Zr3NbAg2 (P4/mmm), on the lattice of Zr3NbPd2 by HSE06 => density of states within about 0.2 eV of the Fermi level 0.894 states/eV per atom
K3BiSe4 (C2/m), on the lattice of Ag3BiSe4 by r²SCAN => density of states within about 0.2 eV of the Fermi level 0.533 states/eV per atom